Calculated properties

| Compound | Symmetry | Method | Result |
|---|---|---|---|
| WNbBa2N5 | Cmc2_1 | HSE06 | computed minimum vertical gap between the valence and conduction bands 3.03 eV; computed band gap including spin-orbit coupling 2.75 eV; computed smallest direct gap including spin–orbit coupling (SOC) 3.00 eV |
| TiP2H8Br6 | P-3m1 | HSE06 | computed minimum vertical gap between the valence and conduction bands 2.78 eV; computed band gap including spin-orbit coupling 2.70 eV |
| Rh2S2BrCl | Cm | r2SCAN+rVV10 | computed minimum vertical gap between the valence and conduction bands 0.95 eV |
| Mn2ZnNa2O6 | C2/m | HSE06 | computed minimum vertical gap between the valence and conduction bands 3.49 eV |
| Co3ZnF8 | C222 | HSE06 | computed minimum vertical gap between the valence and conduction bands 4.96 eV |
| C16H32CoN6O14 | P-1 | HSE06 | computed minimum vertical gap between the valence and conduction bands 3.97 eV |
| SrCoO3 | C2/c | r2SCAN+U | computed minimum vertical gap between the valence and conduction bands 1.77 eV |
| TlLiO2 | I4_1/amd | GW (G0W0@r2SCAN) | computed minimum vertical gap between the valence and conduction bands 2.41 eV; spectral weight of the quasiparticle peak at the VBM 0.73; Z factor at the conduction band edge 0.77; computed band gap including spin-orbit coupling 1.27 eV; computed smallest direct gap including spin–orbit coupling (SOC) 2.41 eV |
| C3H3N3S3 | P-1 | HSE06 | computed minimum vertical gap between the valence and conduction bands 3.10 eV; computed band gap including spin-orbit coupling 3.00 eV |
| C4H4N2OS | P2_1/c | HSE06 | computed minimum vertical gap between the valence and conduction bands 3.24 eV; computed band gap including spin-orbit coupling 3.24 eV |
| NaCdInCl4 | P21/m | r2SCAN+rVV10 | computed minimum vertical gap between the valence and conduction bands 3.36 eV |
| Rb3IF8 | P6_3mc | r2SCAN | computed minimum vertical gap between the valence and conduction bands 4.05 eV; computed band gap including spin-orbit coupling 3.62 eV |